Calculated properties

1. β-Ga2O3, Cl_O-Be_Ga complex, lowest-energy configuration for each charge state: r2SCAN (remark: the supercell may bias an open shell's anisotropy; not checked against measurements) gradient of formation energy against tensile biaxial strain, (001) plane, charge +1, p-type limit (E_F at VBM) 4 meV/%, formation energy change per unit tensile strain under [100] uniaxial stress, q = +1, E_F at the valence band maximum 0 meV/%